Simulation summary

- InWN₂ (space group P6̄m2, hexagonal): rev-vdW-DF2 volume 13.0 Å³/atom
- PaPo₂Te₃ (space group Cmcm, orthorhombic): r²SCAN, intrinsic part, bands filled at 300 K spin Hall conductivity in r2SCAN 205 ħ/e S/cm, spin Hall conductivity in r2SCAN with the spin along its own flow 171 ħ/e S/cm
- AlSb₇O₁₉ (space group C2, monoclinic), temperature: 300: r2SCAN meta-GGA share of the heat-carrying phonons' scattering that is by four-phonon collisions at 300 K by the Boltzmann equation in r2SCAN 2.7 %, free path beyond which half of the heat is carried at 300 K by the Boltzmann equation in r2SCAN 44.6 nm
- Ac₂Te₃S₂ (space group C2, monoclinic): r2SCAN meta-GGA net moment 0.00 μB/atom
- NaSbSe₂ (space group R3̄m, rhombohedral): r²SCAN, of the electrons alone, at long wavelengths birefringence 1.100, refractive index 3.261
- FeTi6SbO16 (space group P2): r²SCAN+U (remark: without LO-TO splitting) top optical phonon 822 cm-1
- TlBaAsO4 (space group Pnma): r2SCAN meta-GGA volume 17.4 Å³/atom
- LiAlS2 (space group P-4m2): r2SCAN meta-GGA electronic permittivity by r2SCAN 4.00
- rhombohedral PbZrO₃ (space group R3c, rhombohedral): r²SCAN, of the electrons alone, at long wavelengths refractive index 2.346, birefringence 0.053; vs expt.: PbZrO3 (Pbam): refractive index = 2.2 (at 589 nm, greatest principal value)
- Ba₄Au₃Sn₂₀ (space group R3m, rhombohedral): r2SCAN meta-GGA bulk modulus 46 GPa
- ZnB2Se4 (space group Pc): r²SCAN+rVV10 net moment 0.00 μB/atom
- MgTe2 (space group Pnnm), element: Te: r²SCAN+rVV10, harmonic root-mean-square displacement of Te along one axis at 298 K by r2SCAN with dispersion forces 0.118 Å
- KCu₃Au₂ (space group P6/mmm, hexagonal): r²SCAN, for the best-conducting or the mean polarisation energy of the lowest plasmon for the best-conducting or the mean polarisation 7.21 eV
- Sr₃Ta₂O₈ (space group C2/c, monoclinic), (111̄)-oriented surface: r2SCAN meta-GGA surface energy 0.62 J/m2
- rhombohedral BS: r²SCAN+rVV10 density 2.59 g/cm³, energy above competing phases -43 meV/atom, cohesive energy 5.18 eV/atom
- AgAsSe (space group Pnma, orthorhombic): r2SCAN meta-GGA shear modulus 11 GPa, Young's modulus 29 GPa
- Ba₂GeO₃(TeO₃) (space group P2₁2₁2₁, orthorhombic): HSE06 hybrid DFT volume 18.2 Å³/atom
- In₄Al₃Si₃O₁₂Br (space group P4̄3n, cubic): r²SCAN+rVV10 energy of formation -2.45 eV/atom
- Y(O2)F (space group P-6m2): r²SCAN+rVV10 volume 14.2 Å³/atom
- Pt₅SiSb (space group P4/mmm, tetragonal), (001)-oriented surface: r2SCAN meta-GGA surface energy 1.22 J/m2
- PrNi₅P₂ (space group Immm, orthorhombic): phonons alone in r²SCAN, at 300 K mean free path of electrons at 300 K in r2SCAN 3.9 nm
- Nd₃ON₂ (space group Immm, orthorhombic), (130)-oriented surface: r2SCAN meta-GGA surface energy 1.00 J/m2
- MgInAlS4 (space group Imma): r²SCAN+rVV10 volume 20.2 Å³/atom
- NaCuO₂ (space group C2/m, monoclinic), temperature: 300: Boltzmann equation in PET-MAD, on a structure that the potential relaxed and DFT didn't share of the lattice thermal conductivity that is tunnelling between modes at 300 K by the Boltzmann equation in a learned potential 1.52 %, share of the heat-carrying phonons' scattering that is by four-phonon collisions at 300 K by the Boltzmann equation in a learned potential 14.2 %, free path beyond which half of the heat is carried at 300 K by the Boltzmann equation in a learned potential 25.0 nm, lattice thermal conductivity along a at 300 K by the Boltzmann equation in a learned potential 5.95 W/(m K), lattice thermal conductivity along b at 300 K by the Boltzmann equation in a learned potential 34.92 W/(m K), lattice thermal conductivity along c at 300 K by the Boltzmann equation in a learned potential 7.87 W/(m K)